Simulation summary

RPBE-D3//r2SCAN+rVV10 predicts that atomic Cl on OH/NH-covered β-Si3N4(0001) (6.0 and 6.0 per square nanometre, respectively) (surface coverage 0.67 /nm²) (remark: not checked against measurements; a self-trapped state could be lower; the gap nearly closes, so it's sensitive to the cell and method; the surface is metastable, as it has a lower form) has an adsorption energy E_ads (negative = exothermic) of -1.15 eV and an adsorption energy referenced to half a gas-phase Cl2 molecule of 0.14 eV.

DFT-r2SCAN predicts that a Ga atom (neighbours O at 1.86, 1.88, 1.89 and 1.92 Å; nearest metal Ga at 2.99 Å; 3.99 Å from the defect) at an O vacancy holding one H (charge 0; as H on metal; the missing O was bonded to 3 Ga; nearest metals Ga at 1.2 Å, Ga at 1.8 Å, Ga at 2.5 Å, Ga at 3.1 Å and Ga at 3.2 Å) in Ga2O3 (amorphous) (remark: a learned potential made the glass; this form is never the stable one in HSE06) has a s contribution to the local spin moment in the PAW sphere of 0.002 electrons, a p-orbital spin population in the atom's PAW sphere of 0.002 electrons and a local d spin magnetization in the PAW sphere of 0.001 electrons.

ωB97X-D3(BJ) predicts that the complex formed between ZnCl2 and CH3 prior to the gas-phase abstraction yielding ZnCl and CH3Cl (spin multiplicity 2) has a ΔS with respect to the free reactants at 298 K and 1 bar of -89.8 J/(mol K), a length of the extra zinc-carbon bond connecting the two reaction partners of 2.42 Å, a Mayer bond order of the additional Zn–C bond between the two reactants of 0.33, a Hirshfeld group charge Q of the atoms originating from the first reactant of -0.12 e and a summed atomic spin populations Σρ_spin of the reactant 1 fragment of 0.21.

r2SCAN + T-matrix and Boltzmann transport gives Mg(Ge) in zinc-blende GeSi (ordered host lattice, charge-neutral defect with 2 unpaired electron spins, N_defect = 1 x 10^20 cm^-3) (remark: this method missed its lab check; leaves out scattering by the defect's spin or reorientation; the change in the bonds probably reaches beyond the atoms calculated; rough, as its electronic state depends on the k-points; the real, disordered material conducts heat much less well; sensitive to a small gap between the defect's levels) a lattice thermal conductivity at 300 K with defect scattering from the mass difference only of 90.9 W/mK and a κ_L (300 K, defect IFC perturbation only) of 40.7 W/mK.